r²SCAN gives Sr3Nb2CS4 (Cmcm) a total magnetic moment per atom of 0.0 μB/atom.
r²SCAN predicts that LuScVFe3 (P2_13) has a total magnetic moment per atom of 0.5 μB/atom.
PBEsol predicts that Ti15Mo6Al7 (R-3) has a total magnetic moment per atom of 0.0 μB/atom.
r²SCAN gives Zr6Ta2NbC2N7 (R3m) a total magnetic moment per atom of 0.0 μB/atom.
r²SCAN gives PdSi3 (Cmce) a total magnetic moment per atom of 0.0 μB/atom.
r²SCAN gives SrZnS2 (P6_3mc) a total magnetic moment per atom of 0.0 μB/atom.
r²SCAN predicts that BaCaPd2O5 (P4/nbm) has a total magnetic moment per atom of 0.0 μB/atom.
r2SCAN+U gives LaMnO3 (P6_3cm) (remark: the magnetic order is undecided) a total magnetic moment per atom of 0.0 μB/atom.
r2SCAN+rVV10 predicts that Hf2Te5 (R-3m) has a total magnetic moment per atom of 0.0 μB/atom.
r2SCAN+rVV10 gives Ti2Ni3Bi3 (P4/nmm) a total magnetic moment per atom of 0.0 μB/atom.
r²SCAN gives Sc7N (R-3m) a total magnetic moment per atom of 0.0 μB/atom.
r2SCANh gives Cs10Bi8Cu4S19 (R3m) a total magnetic moment per atom of 0.0 μB/atom.